{"compound": "Mn2Fe3Pt2Ni3 intermetallic", "space_group": "#123", "method": "PET-OMat-S (machine-learned potential)", "remark": "not the ground state; without LO-TO splitting", "maximum zone-center phonon frequency (no LO-TO splitting) [1/cm]": 257}
{"compound": "zirconium titanium molybdenum nitride ZrTi2MoN4", "space_group": "#160", "method": "PET-MAD-S 1.6 (machine-learned potential)", "remark": "without LO-TO splitting", "maximum zone-center phonon frequency (no LO-TO splitting) [1/cm]": 567}
{"compound": "CaSrPBr", "space_group": "#160", "method": "DFT (PBEsol)", "remark": "without LO-TO splitting", "maximum zone-center phonon frequency (no LO-TO splitting) [1/cm]": 252}
{"compound": "Zn4Pb3Se3Te4", "space_group": "#160", "method": "PET-MAD-S 1.6 (machine-learned potential)", "remark": "without LO-TO splitting", "maximum zone-center phonon frequency (no LO-TO splitting) [1/cm]": 204}
{"compound": "La3Cu2Cd4", "space_group": "C2/m", "method": "DFT (PBEsol)", "remark": "without LO-TO splitting", "maximum zone-center phonon frequency (no LO-TO splitting) [1/cm]": 156}
{"compound": "SnZnSSe", "space_group": "P2/m", "method": "MACE-MPA-0 (machine-learned potential)", "remark": "without LO-TO splitting", "maximum zone-center phonon frequency (no LO-TO splitting) [1/cm]": 199}
{"compound": "Ni7Al", "space_group": "I4/mmm", "method": "DFT (PBEsol)", "remark": "without LO-TO splitting", "maximum zone-center phonon frequency (no LO-TO splitting) [1/cm]": 344}
{"compound": "Fe7Co2Al3 intermetallic", "space_group": "#12", "method": "EAM (force field)", "remark": "without LO-TO splitting", "maximum zone-center phonon frequency (no LO-TO splitting) [1/cm]": 352}